Simulation summary

Compound & Space group & Functional & Result \\
\hline
tetragonal Rh$_{2}$CuAl$_{4}$ & P4/mmm & DFT-r2SCAN & CIELAB lightness 79; CIELAB a* (+ red, − green) 15; b* 26; C*$_{ab}$ 30 \\
CeMnON & Pmc21 & DFT-r2SCAN & nearest-neighbour Mn–N distance 1.99 Å; nearest-neighbour Mn–O distance 2.02 Å; nearest-neighbour Ce–O distance 2.30 Å \\
monoclinic KCoMnCl$_{5}$ & C2/c & DFT-HSE06 & computed smallest valence-to-conduction band separation at the same k-point 4.25 eV \\
Tl2RuCl4F2 & C2/m, monoclinic & r2SCAN+rVV10 shifted to the HSE06 gap & computed energy difference ΔE (absorption onset minus band gap) 0.04 eV; direct absorption edge (α = 10 μm⁻¹) 3.05 eV; optical absorption coefficient for vertical transitions at a wavelength of 589 nm 3.6 per μm; ideal solar cell efficiency for a 0.5 μm thick absorber with direct absorption only 15.6 % \\
tetragonal PdZnAl$_{4}$ & I4$_{1}$/amd & DFT-r2SCAN & reflectivity at 450 nm 61 %; reflectivity at 550 nm 42 %; reflectivity at 633 nm 39 %; reflectivity at 650 nm 42 % \\
C4H5EuN2O7S & P2_1/c, No. 14 & r2SCAN+rVV10 & density of states at the Fermi energy 0.15 per eV per atom \\
tetragonal Zn$_{3}$Al$_{2}$Cr$_{12}$Se$_{24}$ & I-4m2 & DFT-r2SCAN & average electron effective mass 0.45 mₑ \\
monoclinic SrNiP$_{2}$O$_{7}$ & P2$_{1}$/c & r2SCAN+U & magnetic moment 0.00 μB/atom \\
monoclinic niobium dioxide & P2/c & DFT-r2SCAN & density of states at the Fermi energy 0.18 per eV per atom \\
orthorhombic Y$_{3}$Fe & Pnma & DFT-r2SCAN & heat of formation 0.13 eV atom⁻¹ \\
monoclinic Sr$_{2}$Cu$_{2}$S$_{3}$ & C2/m & DFT-r2SCAN & elastic modulus c$_{11}$ 98.2 GPa; elastic modulus c$_{12}$ 14.8 GPa; elastic modulus c$_{13}$ 47.6 GPa; elastic modulus c$_{22}$ 136 GPa; elastic modulus c$_{23}$ 60.0 GPa; elastic modulus c$_{33}$ 104 GPa \\
orthorhombic CaPdPtGa$_{5}$ & Imm2 & DFT-r2SCAN & DOS at the Fermi level (SOC included) 0.26 per eV per atom \\
tetragonal NaIr$_{2}$Ga$_{2}$ & P4/mbm & DFT-r2SCAN & average Na Bader charge 0.80 e; average Ir Bader charge -1.02 e; average Ga Bader charge 0.62 e \\
orthorhombic Zr$_{3}$Zn$_{3}$Ga$_{2}$ & Cmcm & DFT-r2SCAN & μ_0M_s 0.047 T; degree of spin polarisation at the Fermi energy -7 % \\
orthorhombic Sn$_{3}$Bi$_{2}$ & Immm & r2SCAN+rVV10 & mean atomic volume 29.5 A^3/atom \\
orthorhombic Na$_{3}$IrH$_{6}$ & Pnma & r2SCAN shifted to the HSE06 gap with spin–orbit coupling & a-axis refractive index at 589 nm 1.84; RI at 589 nm (along b) 1.84; refractive index n$_{c}$ at 589 nm 1.82 \\